Simulation summary

An In atom (bonded to 5 O and 1 H; to 5 O without the defect; 2.11 Å from the defect) at interstitial H (charge -1; as H on metal; nearest metals Zn at 1.9 Å, In at 1.9 Å, In at 2.1 Å, In at 3.1 Å and In at 3.2 Å) in amorphous In-Ga-Zn oxide (In:Ga:Zn = 3:1:1) was studied in HSE06 on r2SCAN geometries (remark: such values missed their lab check, which had only other elements; a learned potential made the glass; usually not the lowest form at this charge; includes a lasting rearrangement of the glass), where its ¹¹⁵In quadrupolar coupling constant C_Q equals -90 MHz.
Within RPBE//rev-vdW-DF2, the elementary step CH3O* + * → HCHO* + H* on NiAl(100) with Al termination is found to have a reaction barrier measured from the adsorbed reactant of 1.41 eV.
Within r2SCAN, an O atom (bonded to 2 Ga and 1 Zn; 3.33 Å from the defect) at interstitial H (charge +1; as a hydroxyl; nearest metals Ga at 2.4 Å, Zn at 2.5 Å, In at 2.6 Å, In at 3.1 Å and Zn at 3.1 Å) in melt-quenched amorphous InGaZnO4 (quench rate 3 K/ps) (remark: such values missed their lab check; a learned potential made the glass) is found to have a ¹⁷O NMR quadrupolar coupling parameter C_Q of 5.02 MHz and an EFG asymmetry parameter η of 0.67.
Within r2SCAN+rVV10, one Ne atom in a-SnO2 (at one cell's bottleneck, in a ring of 5 Sn and 5 O atoms, centred 1.67 Å from the nearest atom of the undisturbed glass, closest contact Ne to O 2.22 Å, at the transition state) (remark: a learned potential made the glass) is found to have a highest harmonic normal-mode frequency of the gas species with the glass network fixed of 400 cm⁻¹ and a harmonic vibrational frequency of the guest's 2nd highest mode with the glass atoms frozen of 270 cm⁻¹.
Within LDA on r2SCAN+rVV10 geometries, an unsupported (001) nanosheet comprising 6 cationic layers of m-HfO2 (P21/c) (2×1 cell, bare, doped with 1 Al for Hf and 1 F for O per 53 Å² cell, dopants in the second cation layer) (remark: not checked against measurements) is found to have a solution energy per Al, taking up corundum and HF and giving off monoclinic HfO2 and H2O of 0.011 eV per Al and a dopant-induced shift in the vacuum-level step ΔE_vac (dopant side minus far side) of 0.02 eV.
An O atom (in FeHO; bonded to H and Fe; accepting an H bond from O) of the adsorbed product of the step O-Fe(C5H5)* + H2O → O-Fe(OH)* + CpH (earlier: FeCp2 binds at O-H and loses Cp as CpH) on silanol-terminated SiO2 (α-cristobalite, (101) face) with 4.9 single ≡Si–OH sites per nm² (coverage 0.61 per nm²) was studied in HSE06 ΔSCF on r2SCAN+rVV10 geometries (remark: its lab check passed, but had no case like this; the product may have lower forms), where its O 1s core ionization energy (relative to the vacuum level of the surface with no adsorbate, calibrated using one experimental peak) equals 537.04 eV and its O 1s relative binding energy (substrate line set to zero) equals -0.91 eV.
Within TASK on r2SCAN+rVV10 geometries, 2H-MoTe2 (P63/mmc) substitutionally doped with tantalum to 2.6×10²⁰ cm⁻³ (2% of the molybdenum sites) (bulk layered crystal, periodic array of neutral dopants, at the undoped r2SCAN+rVV10 lattice, no spin-orbit coupling) (remark: not checked against measurements; the sampled k-points may miss some valleys) is found to have a valence band maximum relative to the Fermi level in the undoped crystal with the same hole density and a uniform neutralising background of 0.090 eV.
A pair of substitutional molybdenum (replacing ruthenium) and interstitial carbon atoms in Ru (ruthenium) (space group #194) (96-site supercell) was studied in r2SCAN, where its Mo–C distance in the lowest-energy configuration found equals 2.06 angstrom.
A W atom (in Cl3W; bonded to 3 Cl, and to 6 Al of the surface) of the adsorbed product of the step WCl4* → WCl3* + Cl* (earlier: WCl5 dissociates at its bond to Cl) on Al(111) (clean surface) (coverage 0.91 per nm²) was studied in r2SCAN on r2SCAN+rVV10 geometries (remark: the product may have lower forms), where its Bader atomic charge q(W) in the electronic ground state equals -2.50 e, its Bader charge on W in the core-hole state, including the charge of the hole equals -2.73 e and its increase in the adsorbate's Bader electron population with the core hole (an overestimate of the charge transfer) equals 1.16.
a shorted capacitor of wurtzite Al0.67Sc0.33N (0001) between Pt(111) electrodes (8 cation planes thick, ordered alloy with zigzag chains of the rarer cation, fcc Pt strained to fit the film, single domain, with 1/3 O added for each outermost cation at its top interface, polarized away from the top interface) was studied in LDA on r2SCAN+rVV10 geometries (remark: not checked against measurements; an interface reacted; includes any change in the interface's reconstruction), where its uncorrected change in energy on oxygen uptake by the stoichiometric interface, with O2 at 0 K as reference equals -3.43 eV per O added.
Zr on B's site next to a vacancy of B in BN (space group F-43m) (in the lowest form on its migration path) was studied in r2SCAN (remark: not checked against measurements), where its charge-state -2 relaxation volume, Fermi level pinned to the valence band edge equals 16.8 Å³ and its relaxation volume ΔV_rel of the -2 charge state, Fermi energy at the conduction band edge equals 15.8 Å³.
A C atom (bonded to H, N and C, and to Pt of the surface; one of 2 alike) of intact adsorbed pyridine on Pt(111) (clean surface) (coverage 0.94 per nm²) was studied in r2SCAN ΔSCF on r2SCAN+rVV10 geometries (remark: not checked against measurements), where its core-level C 1s binding-energy shift (relative to C bonded to H, N and C in gaseous pyridine, after adding the adsorbate-free surface's work function) equals -0.62 eV, its initial-state part of the C 1s shift (relative to C bonded to H, N and C in gaseous pyridine, after adding the adsorbate-free surface's work function) equals 2.36 eV and its final-state (screening) part of the C 1s shift (relative to C bonded to H, N and C in gaseous pyridine, after adding the adsorbate-free surface's work function) equals -2.98 eV.
Within harmonic transition-state theory on optB88-vdW//rev-vdW-DF2, the reaction Mo((CH3)3CN)2(N(CH3)2)2* → Mo((CH3)3CN)2(N(CH3)2)* + N(CH3)2* on Mo(110) precovered with 2.3 (CH3)3CN per nm² (1.75 nm² cell) (remark: the same calculation in rev-vdW-DF2 missed its lab check on clean surfaces' barriers; may be too fast, as any rise to the separated fragments isn't counted) is found to have a base-10 logarithm of the forward reaction rate constant in s⁻¹ at 200 °C of 7.9, a base-10 logarithm of the forward reaction rate constant in s⁻¹ at 300 °C of 8.8, a base-10 logarithm of the forward reaction rate constant in s⁻¹ at 400 °C of 9.4 and a decadic logarithm of the reactive sticking coefficient at 300 °C in the absence of blocking by the layer of 0.0.
Within ωB97M-V/SMD//B3LYP-D4, H2PO4⁻-induced splitting of Si(OSiH3)2(OH)-OH (SiO2 model cluster) at its Si–O bond under aqueous conditions (3 further explicit waters, etchant at 1 mol/L, associative path) (remark: this method missed its lab check) is found to have a gas-phase electronic component of the free-energy barrier at 25 °C of -138.6 kJ/mol, a continuum solvation contribution to ΔG‡ at 25 °C of 122.5 kJ/mol, a ZPE contribution to ΔG‡ at 25 °C of 2.8 kJ/mol, a thermal enthalpy contribution to the Gibbs free energy of activation at 25 °C of -2.7 kJ/mol and an entropy term (-TΔS) of the free energy barrier at 25 °C of 63.0 kJ/mol.
Within HSE06-D3(BJ)//r2SCAN+rVV10 with a ωB97M-V cluster correction, the etch step H(g) → H (on the site's neighbour Ge), with the surface's Si-Ge parted (the first reaction of H• near the Si-Ge back bond of (*Ge)2SiCl2; once the site has reacted with 1 Cl2) on dimerized Si0.5Ge0.5(100)-(2×1) with all dimer atoms singly capped by chlorine (near the site: one Ge that starts bonded to Si at 2.37, Si at 2.39, Si at 2.42 and Ge at 2.47 Å, 1.22 nm² cell) (remark: r2SCAN+rVV10 missed its lab check on barriers; another bond may react more easily; includes the strain of a crowded layer; one random arrangement of the alloy; semilocal DFT tends to lower or remove radicals' barriers; the saddle may be that of another motion) is found to have an energy barrier from the adsorbed reactants to the transition state of 0.12 eV, a barrier height relative to the separated reactants of 0.12 eV, a reverse activation energy of 1.14 eV and an overall energy barrier (largest rise from any state to a later one) of 0.12 eV.
In_{i} in InP (indium phosphide) (net spin 1 μB at charge +2 and 0 μB at charge +1) was studied in DD-r2SCAN (remark: such values missed their lab check), where its 0 K emission peak width (FWHM) for capture of a CBM electron by the +2 charge state equals 0.14 eV and its emission FWHM at 0 K for hole capture in charge state +1 equals 0.17 eV.